When monoclinic La2Rh3C2 [#12] is calculated with DFT-r2SCAN, the ΔE_f is -0.38 eV atom⁻¹.